- a-Si3N4 with an areal density of 4.3 per nm² for NH2 and 4.3 per nm² for NH, HfCl4 adsorbed on a full inhibitor layer of CF3COOH (bound by CF3COOH + NH2* → C2O2F3* + NH3; 3.4 per nm²), slab cell with a surface area of 1.16 nm²: HSE06-D3(BJ)//r2SCAN+rVV10 (remark: not checked against measurements; one patch of a glass that a learned potential made; the slab has a lower form) molecular adsorption energy (negative if bound) -1.03 eV
- B20 CoSi (P213), Li on Co's site: r2SCAN (remark: not checked against measurements) relaxation volume 2.2 Å³, slope of the formation energy with tensile biaxial strain in the (001) plane -41 meV/%, slope of the formation energy with tensile strain under uniaxial stress along [100] -15 meV/%
- Pca2_1 HfO2 (111) slab in vacuum (5 cation layers), polar axis c, in-plane lattice relaxed, with areas as cut, with 1 × (OH⁻ added on the positive face and H⁺ added on the negative face) per 45 Å² cell: PBEsol on r2SCAN+rVV10 geometries (remark: not checked against measurements; sensitive to the arrangement of H) vacuum level at the polarization's positive face minus that at its negative face 0.05 eV
- Ca1 Pt1 Sn1 (No. 62), r2SCAN-optimized geometry with lattice parameters b < a < c: r2SCAN with spin–orbit coupling + Boltzmann transport with a constant mean free path (remark: the same calculation in r2SCAN missed its lab check; the mean Hall coefficient's sign depends on the scattering that is assumed) ordinary weak-field Hall coefficient at 295 K (negative if electron-like) (field along a) 3.22 ×10⁻¹⁰ m³/C, ordinary weak-field Hall coefficient at 295 K (negative if electron-like) (field along b) -1.43 ×10⁻¹⁰ m³/C, ordinary weak-field Hall coefficient at 295 K (negative if electron-like) (field along c) -4.41 ×10⁻¹⁰ m³/C, ordinary weak-field Hall coefficient at 295 K (negative if electron-like) (averaged over directions) -0.871 ×10⁻¹⁰ m³/C
- Pca2_1 ZrO2 (111) slab in vacuum (5 cation layers), polarization along c, 1 F⁻ adsorbed on the positive surface and 1 O replaced by F on the negative surface per 46 Å² cell: r2SCAN+rVV10 (remark: not checked against measurements) change from the bulk in the spacing between cation layers 1 and 2 (counted from the polarization's positive face) 0.1 %, change from the bulk in the spacing between cation layers 2 and 3 (counted from the polarization's positive face) -0.2 %, change from the bulk in the spacing between cation layers 3 and 4 (counted from the polarization's positive face) 0.2 %, change from the bulk in the spacing between cation layers 4 and 5 (counted from the polarization's positive face) -0.4 %
- dissociation of adsorbed CH3CH into adsorbed CH3C and H on the Al/Sc-terminated Al3Sc(111) surface: harmonic transition-state theory on RPBE//rev-vdW-DF2 log10 of the forward rate constant in s⁻¹ (200 °C) 1.4, log10 of the forward rate constant in s⁻¹ (300 °C) 3.6, log10 of the forward rate constant in s⁻¹ (400 °C) 5.1, log10 of the backward rate constant in s⁻¹ (300 °C, per site at unit coverages) 8.0
- aqueous SiH-Si under the dimer of a nine-atom cage cut from Si(100) and capped with H, unreacted, with the bond to be attacked shown as a dash: ωB97M-V/SMD//B3LYP-D4 Si-Si Wiberg bond order (bond to the leaving group) 0.99, intrinsic atomic orbital charge on the central Si 0.04 e, intrinsic atomic orbital charge on the leaving Si 0.24 e, HOMO energy -8.945 eV, LUMO energy (may be a diffuse state) 0.280 eV
- Si2 Ti1 (No. 70), Ar replacing Si, axes labelled so that c > b > a: LAK + defect scattering theory (remark: not checked against measurements) residual resistivity in the dilute limit (averaged over directions) 18.3 μΩ cm per at.%
- gas-phase addition pathway from MoO2I2 + H2 to MoH(O)(OH)I2: CCSD(T)//ωB97X-D3(BJ) (remark: not checked against measurements; its basis overbinds saddles with such heavy atoms, so the barrier is probably too low) activation enthalpy at 298 K (from separated reactants, singlet path) 176.6 kJ/mol
- an isolated pair of neutral Tc and Bi atoms, lowest electronic state found, head-on collision, by centre-of-mass energy: scalar-relativistic MP2 (remark: not checked against measurements; lacks spin-orbit coupling, which matters here; less sure, as one determinant describes the pair poorly) distance of closest approach (at 10 eV) 1.785 Å, distance of closest approach (at 30 eV) 1.558 Å
- gas-phase dissociative electron attachment e⁻ + SiMe2(OEt) → SiMe2 + OEt⁻: ωB97M-V//ωB97X-D3(BJ) (remark: not checked against measurements) thermochemical threshold energy at 0 K 2.02 eV
- underdense amorphous InGaZnO4 of density 5.24 g/cm³, O atom (bonded to 2 Ga and 1 Zn; 2.74 Å from the defect) at interstitial H (charge -1; as H on metal; nearest metals Zn at 1.7 Å, Zn at 1.8 Å, Zn at 2.9 Å, In at 3.0 Å and Ga at 3.6 Å): HSE06 on r2SCAN geometries (remark: such values missed their lab check; a learned potential made the glass; usually not the lowest form at this charge; includes a lasting rearrangement of the glass) quadrupole coupling C_Q of ¹⁷O 5.91 MHz
- reaction NbH3Cp2(g) + 2 SiH4(g) → NbSi2(s) + 5 C2H2(g) + 11/2 H2(g): RPBE//rev-vdW-DF2 (remark: this method missed its lab check, putting depositions too far uphill) electronic reaction energy 8.86 eV, reaction free energy with each gas at 1 bar (200 °C) 3.10 eV, reaction free energy with each gas at 1 bar (300 °C) 2.03 eV, reaction free energy with each gas at 1 bar (400 °C) 0.94 eV
- the reaction star-C4* → CCC* + C* on Al-terminated Al3Ti(110), star-C4: three bare carbon atoms around a fourth: RPBE//rev-vdW-DF2 (remark: not checked against measurements) reaction energy (each species adsorbed separately) -1.16 eV
- α-quartz SiO2, F replacing O complexed with F replacing O, lowest-energy configuration for each charge state: r2SCAN (remark: the pair may not be bound; its two charges lie on unlike sites or axes; not checked against measurements) transition level above valence band (+2/0) 2.55 eV, pressure coefficient of the transition level's height above the valence band (+2/0) 62 meV/GPa, pressure coefficient of the transition level's depth below the conduction band (+2/0) 31 meV/GPa
- (10-10) face of GaN with no preadsorbed species, etch step *NH + HF(g) → F (on 1 Ga) + *NH-H (HF splitting its H-F bond; once the site has reacted with 1 HF), 0.99 nm² slab model: r2SCAN+rVV10 length of the new N-H bond in the product 1.03 Å
- aqueous-phase hydrolysis of the In-N linkage by H3O⁺ in the InCl2(H2O)-NH2 cluster representing InN, 3 extra explicit H2O, [etchant] = 1 M, hydrolysis pathway: B3LYP-D4/C-PCM (remark: this method missed its lab check; the metal has fewer neighbors than in many solids, so may react far more easily than its film; the metal may hold too few waters; ωB97M-V's barriers on metals are below measured ones) Gibbs energy rise at 25 °C (between the two points that set ωB97M-V's barrier) 63.5 kJ/mol
- alpha-GeTe, F replacing Te: HSE06 (remark: this method missed its lab check) highest stable charge 1 e, lowest stable charge -1 e
- H-terminated Si(001)-(2×1) under +1.5% in-plane strain, reaction PH3(g) + H* → PH2* + H2(g) (exchange with a surface group; the two bonds swap partners) at a surface Si atom, lateral cell area of 2.44 nm²: transition-state theory on RPBE//r2SCAN+rVV10 (remark: not checked against measurements) log10 of the rate of crossing the barrier in s⁻¹ (from the gas at 1 Torr, per free site, 400 °C) -14.2, log10 of the rate of crossing the barrier in s⁻¹ (from the gas at 1 Torr, per free site, 600 °C) -10.2, log10 of the rate of crossing the barrier in s⁻¹ (from the gas at 1 Torr, per free site, 800 °C) -7.7, log10 of the rate of crossing the barrier in s⁻¹ (from the gas at 1 Torr, per free site, 1000 °C) -5.9
- gas-phase reaction SnCl4 + H2O → SnCl3(OH) + HCl: ωB97M(2)//PBE0-D3(BJ) (remark: not checked against measurements; the barrier from the reactants' complex may be much higher) activation enthalpy at 298 K (one step, from separated reactants) 63.5 kJ/mol
- PbTiO3(001) thin-film capacitor (polar tetragonal P4mm phase) with VN(001) electrodes at zero bias (short circuit), 17 cation planes thick, ending in TiO2, rock-salt VN strained to fit the film, abrupt single-domain model, planes counted from the interface that the polarization points away from: r2SCAN+rVV10 (remark: not checked against measurements; the electrode is strained by up to 5.3%) mean cation Bader charge in cation plane 7 2.30 e, mean cation Bader charge in cation plane 8 1.43 e, mean cation Bader charge in cation plane 9 2.30 e, mean cation Bader charge in cation plane 10 1.43 e, mean cation Bader charge in cation plane 11 2.29 e, mean cation Bader charge in cation plane 12 1.43 e
- SiI3N(CH3)2/Mo5Si3(110) (Si-terminated): detailed balance with unit sticking on rev-vdW-DF2 (remark: this method missed its lab check on binding energies) log10 of the desorption rate constant in s⁻¹ (200 °C) 8.0, log10 of the desorption rate constant in s⁻¹ (300 °C) 9.7, log10 of the desorption rate constant in s⁻¹ (400 °C) 10.9
- step from cyclo[CCCH2CH2CHCHCH2CH]* and O* (initial state) to cyclo[CCCH2CH2CCHCH2CH]* and OH* (final state) on the Ru(0001) facet: r2SCAN+rVV10//rev-vdW-DF2 (remark: not checked against measurements) reaction energy (each species adsorbed separately) 0.66 eV
- 1T-PtSe2 (monolayer, free-standing), defect: F adatom: HSE06 (remark: such sites, shapes and spins missed their lab check) height of the F atom above the sheet's outer atomic plane (charge 0) 1.49 Å, Bader charge of the F atom (charge 0) -0.65 e, net spin moment (charge -1) 0.0 μB, distance from the F atom to its nearest neighbour, Se (charge -1) 2.45 Å, height of the F atom above the sheet's outer atomic plane (charge -1) 1.27 Å, Bader charge of the F atom (charge -1) -0.75 e